r2SCAN meta-GGA predicts that WMo3S4Te4 (space group P3m1) has a computed band gap of 0.00 eV. DFT (PBE) gives CoAuAl₃ (space group P3m1) (ε = +2% along [0001], all other strain components zero) a computed band gap of 0.00 eV. DFT (PBEsol) gives HfTi3O8 (space group Cm) (-2% biaxial strain in the (100) plane) a computed band gap of 2.46 eV. rSCAN gives lead telluride (PbTe) (space group P6₃/mmc) a computed band gap of 1.36 eV. As measured, PbTe (Fm-3m) has a band gap of 0.31 eV (direct).